[one-shot HSE06 on r²SCAN+rVV10 orbitals and geometries] slab model of the monoclinic ZrO2 (010) surface (P21/c, free-standing, 6 cation layers), 1 O adsorbed as peroxide per 27 Å² cell on each surface (remark: not checked against measurements): specific surface energy (mean of both faces, relative to the crystal and free O2 at 0 K) = 1.35 J m-2, excess energy over the bulk monoclinic (P21/c) polymorph and free O2 molecules at 0 K = 375.7 meV per cation, surface peroxide formation energy E_f per extra O atom (bare slab reference, O2 reservoir, negative if favorable) = 0.088 eV, IP − IP_bare (each from the bulk valence band edge and averaged over both faces) = 0.02 eV
[r²SCAN on r²SCAN+rVV10 geometries] free-standing (111) slab of polar orthorhombic (Pca21) HfO2 with 3 cation layers, polar axis [001], coverage of 4 H2O per 45 Å² on each face, with 1 H⁺ per 45 Å² shifted from the positive face to the negative face (remark: not checked against measurements): specific surface energy (mean of both faces, relative to the crystal and free H2O at 0 K) = -0.34 J m-2, excess energy over the bulk monoclinic (P21/c) polymorph and free H2O molecules at 0 K = -97.2 meV per cation, bulk energy difference ΔE, parent phase minus monoclinic (P21/c) phase = 61.7 meV per cation, ΔE_ads per cell for H2O on the clean film (negative for exothermic adsorption) = -9.910 eV
[PBEsol on r²SCAN+rVV10 geometries] a free-standing (010) film of 6 cation layers cut from monoclinic (P21/c) Hf0.5Zr0.5O2, Hf and Zr in alternate planes, with 1 NH3 taken up on each face per 27 Å² cell (remark: not checked against measurements): specific surface energy (mean of both faces, relative to the crystal and free NH3 at 0 K) = 0.92 J m-2, excess energy over the bulk monoclinic (P21/c) polymorph and free NH3 molecules at 0 K = 253.9 meV per cation, E_ads per NH3 on the clean slab (negative if exothermic) = -0.791 eV
[r²SCAN on r²SCAN+rVV10 geometries] a free-standing (100) film of 6 cation layers cut from brookite (Pbca) TiO2, indexed on a 9.2 × 5.4 × 5.1 Å cell, with 1 NH3 taken up on each face per 28 Å² cell (remark: not checked against measurements): specific surface energy (mean of both faces, relative to the crystal and free NH3 at 0 K) = 0.37 J m-2, E_ads per NH3 on the clean slab (negative if exothermic) = -1.365 eV
[one-shot HSE06 on r²SCAN+rVV10 orbitals and geometries] unsupported (11-20) slab of corundum-type α-Al2O3 (space group R-3c) containing 6 cation layers, indexed using lattice parameters 4.8, 4.8 and 13.0 Å, applied biaxial strain of +2%, nothing adsorbed (remark: not checked against measurements): specific surface energy (mean of both faces, relative to the equally strained crystal) = 2.11 J m-2, energy relative to the bulk α (corundum, R-3c) phase without strain = 429.5 meV per cation, energy of the equally strained crystal that it was cut from relative to the bulk α (corundum, R-3c) phase without strain = 24.3 meV per cation
[r²SCAN+rVV10] free-standing GeO2 in the rutile structure (P42/mnm, (101) slab, thickness = 4 cation layers), nothing adsorbed on either face (remark: not checked against measurements): specific surface energy (mean of both faces) = 2.06 J m-2, relative energy with respect to the bulk rutile phase (P42/mnm) = 742.7 meV per cation, vacuum-level difference ΔE_vac between the two sides (absolute value) = 0.00 eV
[LDA on rescaled PBEsol geometries] Co [P63/mmc], (01-18) surface, unreconstructed, vicinal to (0001) (remark: not checked against measurements): specific surface energy = 3.08 J m-2 [experiment: Co (phase not stated): mean surface energy 1.95 J/m² (at melting point)]
[rev-vdW-DF2] Mo3Si [No. 223], (111) facet, outer planes as cut: Mo3/Si/Mo3/Si at depths of 0.0/0.7/1.4/2.1 Å (remark: not checked against measurements): specific surface energy (at mid-range chemical potentials) = 3.39 J m-2, specific surface energy (Si-poor limit) = 3.35 J m-2, specific surface energy (Si-rich limit) = 3.44 J m-2
[optB88-vdW//rev-vdW-DF2] CuAl2 [No. 140], (112) facet, outer planes as cut: Al/Al2Cu2/Al/Al at depths of 0.0/0.7/1.3/2.1 Å, axes: 6.0 × 6.0 × 4.9 Å (remark: not checked against measurements): specific surface energy = 1.17 J m-2